DFT results

At the HSE06-D3(BJ)//r²SCAN+rVV10 level, the etch step *OH + *OH → *O + H2O(g) (H2O forming from OH and a neighbouring OH; once the site has reacted with 2 HBr) on bixbyite-structured Y$_2$O$_3$ (111) surface without adsorbates (1.94 nm² cell) (remark: not checked against measurements; the initial surface may have a lower form; the saddle may be that of another motion) shows an activation energy E$_a$ of 2.20 eV and a backward activation energy E$_a$,b (adsorbed products as reference) of 0.07 eV.
At the RPBE//r²SCAN+rVV10 level, the reaction SiH3* → SiH2* + H* (decomposition of an adsorbed fragment; the group's H moves to a surface Ga atom that is two bonds from its site, and its Si atom bonds to a surface As atom that is three or more bonds from its site) at two bonded surface atoms (Ga-SiH3 and As-H) on otherwise clean GaAs(110) surface (1.35 nm² cell) (remark: r2SCAN+rVV10 missed its lab check on barriers) shows an energy barrier of 1.10 eV and a barrier for the reverse reaction of 0.76 eV.
At the RPBE//r²SCAN+rVV10 level, the reaction O-H* + O-Mg(EtCp)* → (O)2Mg* + EtCpH (later ligand exchange; following O-H* + Mg(EtCp)2 → O-Mg(EtCp)* + EtCpH; the grafted Mg is bonded to one O and two OH of the surface) on hydroxylated MgO(111), with 13.1 bridging OH per nm² (0.91 nm² cell) (remark: r2SCAN+rVV10 missed its lab check on barriers; no saddle was found) shows an energy barrier of 1.63 eV.
According to RPBE//r²SCAN+rVV10, the etch step (*NH)2(*O)SiF + HCl(g) → (*NH)2SiClF + *OH (HCl breaking the Si-O back bond) on amorphous Si2N2O with 1.7 NH2, 3.4 OH and 3.4 NH per nm² (at the Si that starts bonded to F at 1.59, O at 1.64, N at 1.69 and N at 1.71 Å, whose 1.64 Å bond breaks, 1.18 nm² cell) (remark: r2SCAN+rVV10 missed its lab check on barriers; a higher saddle may lie on the way; a proton is already shared or passed in the adsorbed state; its edge-sharing tetrahedra may be unusually reactive; one patch of a glass that a learned potential made; one site of one small amorphous model; the surface is metastable, as it has a lower form) has an intrinsic activation barrier (referenced to the adsorbed reactants) of 2.08 eV.
At the rev-vdW-DF2//r²SCAN+rVV10 level, the reaction GeCl2(g) + Cl* → GeCl3* (insertion in a surface bond) at a surface Ge atom on Ge(110) surface covered with adsorbed chlorine (1.36 nm² cell) (remark: not checked against measurements; includes the strain of a crowded layer) shows a transition-state energy relative to the adsorbed state of 1.11 eV, an energy of the transition state above the separated reactants of 0.62 eV, a barrier for the reverse reaction of -0.03 eV and an overall reaction barrier, maximum energy rise from any state to a subsequent state of 1.15 eV.
According to HSE06-D3(BJ)//r²SCAN+rVV10, the reaction Co(CO)3(NO) → Co(CO)2(NO)* + CO (neutral ligand's displacement) on β-Si$_3$N$_4$(0001), surface coverage 6.0 NH$_2$ nm⁻² and 6.0 NH nm⁻² (1.50 nm² cell) (remark: not checked against measurements; a higher saddle may lie on the way; its electronic state is in doubt) has a transition-state energy relative to the adsorbed state of 1.02 eV, an energy of the transition state above the separated reactants of 0.58 eV, an energy barrier of the reverse surface reaction, from adsorbed products of 0.75 eV and an overall kinetic barrier for reaction and desorption (largest cumulative climb between any state and a later one) of 1.02 eV.
According to HSE06-D3(BJ)//r²SCAN+rVV10 with a ωB97M-V cluster correction, the etch step (*O)2SiF2 + HCl(g) + NH3(g) → (*O)SiClF2 + *OH + NH3(g) (HCl breaking the Si-O back bond, with NH3 as the proton's relay) on OH-terminated α-quartz SiO$_2$(0001) (geminal silanols, 9.7 OH/nm²) (1.44 nm² cell) (remark: r2SCAN+rVV10 missed its lab check on barriers; a higher saddle may lie on the way; a proton is already shared or passed in the adsorbed state; the saddle covers only a later part of the step) has an intrinsic activation barrier (referenced to the adsorbed reactants) of 1.84 eV.
At the ωB97M-V//r²SCAN+rVV10 level, the reaction SiH2Cl2(g) + H* → SiH2Cl* + HCl(g) (exchange with a surface group; the molecule's Cl atom bonds to the surface group's H atom, and the rest of the molecule stays on the surface) at a surface In atom on H-terminated InN(0001) (H on three top atoms in four, 1.30 nm² cell) (remark: not checked against measurements; other bonds change too) shows a forward barrier from an intermediate state of 1.67 eV, an energy of the transition state above the separated reactants of 0.32 eV, a reverse barrier relative to an intermediate state of 1.13 eV and an overall kinetic barrier for reaction and desorption (largest cumulative climb between any state and a later one) of 1.86 eV.
At the RPBE//r²SCAN+rVV10 level, the etch step Br2(g) → Br (on a further Si) + Br (on a further Si), with the surface's Si-Si parted (the first reaction of Br2 near the Si-Si back bond of (*Si)SiF3; once the site has reacted with 2 F2) on F/Si(100)-(2×1) with F-Si-Si-F dimers (1.18 nm² cell) (remark: r2SCAN+rVV10 missed its lab check on barriers; another bond may react more easily) shows an intrinsic activation barrier (referenced to the adsorbed reactants) of 0.67 eV, a ΔE$_{TS}$ vs. isolated reactants of 0.88 eV, a reverse activation barrier of 2.27 eV and an effective barrier (largest energy rise from an earlier to a later state along the pathway) of 0.88 eV.
According to r²SCAN+rVV10, the etch step Br2(g) → Br (on 1 O) + Br (on 2 In) (Br2 breaking its Br-Br bond) on bare bixbyite In2O3(111) (1.78 nm² cell) (remark: not checked against measurements; a barrierless path may exist; a lower path may exist) has an intrinsic activation barrier (referenced to the adsorbed reactants) of 0.15 eV, a ΔE$_{TS}$ vs. isolated reactants of -0.73 eV and a reverse activation barrier of 0.84 eV.
According to HSE06-D3(BJ)//r²SCAN+rVV10, the reaction O-H* + O-Zn(OH)* → (O)2Zn* + H2O (condensation; following O-H* + ZnMe2 → O-ZnMe* + CH4 and then O-ZnMe* + H2O → O-Zn(OH)* + CH4; the grafted Zn is bonded to one O and one OH of the surface) on hydroxylated wurtzite ZnO(0001), OH_br density = 5.6 nm⁻² (br = bridging) (1.08 nm² cell) (remark: not checked against measurements; may be largely strain; the polar slab has an unscreened field) has an energy barrier of 1.20 eV, an energy barrier of the reverse surface reaction, from adsorbed products of -0.01 eV and an overall kinetic barrier for reaction and desorption (largest cumulative climb between any state and a later one) of 2.02 eV.
According to RPBE//r²SCAN+rVV10, the reaction TiCl4 → TiCl3* + Cl* (dissociative adsorption) on monoclinic ZrO$_2$($\bar{1}$11), bare (1.33 nm² cell) (remark: r2SCAN+rVV10 missed its lab check on barriers) has a transition-state energy above the adsorbed reactants of 0.47 eV, a ΔE$_{TS}$ (vs. separated reactants) of -0.47 eV and an activation energy of the backward reaction of 0.20 eV.
At the rev-vdW-DF2 on r²SCAN+rVV10 geometries level, the reaction Si-H + H2S → Si-SH + H2 of one molecule with one Si-H bond in a-Si:H with 10 at.% H (H$_{12}$Si$_{108}$ model) (at one 1.5 Å bond picked as typical, with the attacked Si bonded to 1 H and 3 Si, and the leaving H to 1 Si) (remark: barely checked against measurements; a learned potential made the glass; other bonds change too; probably about 0.2 eV too low, to judge by coupled cluster on molecules; includes the molecule's move from another atom, where it may react more easily) shows an E$_a$ (from the molecule's lowest state next to the bond) of 2.11 eV.
According to RPBE//r²SCAN+rVV10, the reaction O-H* + SnI4 → O-SnI3* + HI (first ligand exchange) on hydroxylated HfO$_2$($\bar{1}$11) of the monoclinic phase, with 2.3 terminal and 2.3 bridging OH groups per nm² (1.31 nm² cell) (remark: r2SCAN+rVV10 missed its lab check on barriers) has a largest minimum-to-saddle energy rise of 0.92 eV, a ΔE$_{TS}$ (vs. separated reactants) of 1.41 eV, a reverse reaction barrier, measured from an intermediate of 0.65 eV and an overall kinetic barrier (largest E$_{later}$ − E$_{earlier}$ over all pairs of states, counting desorption) of 1.41 eV.
According to r²SCAN+rVV10, the etch step (*Si)SiCl3 + H(g) → *Si• + SiHCl3(g) (H• breaking the last Si-Si back bond; once the site has reacted with 2 Cl2) on Si0.5Ge0.5(100)-(2×1), with one Cl on each dimer atom (at a site where one Si atom starts bonded to Cl at 2.05, Cl at 2.06, Cl at 2.06, Si at 2.46 Å, 1.22 nm² cell) (remark: this method missed its lab check on barriers; includes the strain of a crowded layer; one random arrangement of the alloy; semilocal DFT tends to lower or remove radicals' barriers; the saddle covers only part of the step) has a ΔE‡ relative to the adsorbed state of 0.28 eV, a ΔE$_{TS}$ (relative to the separated reactants) of 0.22 eV, a transition-state energy relative to the adsorbed products of 3.77 eV and an overall barrier height with desorption, max(E$_j$ − E$_i$) for state j after state i of 0.31 eV.
According to rev-vdW-DF2//r²SCAN+rVV10, the reaction O-H* + AlMe3 → O-AlMe2* + CH4 (first ligand exchange) on amorphous Al2O3 with 7.2 OH per nm² (1.11 nm² cell) (remark: r2SCAN+rVV10 missed its lab check on barriers; one patch of a glass that a learned potential made) has a transition-state energy relative to the adsorbed state of 0.31 eV, an energy of the transition state above the separated reactants of -1.31 eV and an energy barrier of the reverse surface reaction, from adsorbed products of 1.97 eV.